MnIn (Pm-3m) was studied in HSE06 (remark: not the ground state), where its net magnetization equals 2.2 μ_B/atom.
Within r2SCAN, SrMoO4 (R-3m) (on the lattice of SrUO4) is found to have a mean nearest-neighbour distance of 2.113 Å and an average Mo-site bond length (2 nearest neighbors) of 1.853 Å.